First-principles data

According to DFT (r2SCAN), orthorhombic HfZr2NiCu2Al3 in Amm2 has a shear modulus of 79.6 GPa, a Young's modulus of 201 GPa, a Poisson ratio of 0.26, a density of 7.19 g/cm³, a hydrostatic bulk modulus of 140 GPa and a universal anisotropy index of 0.70.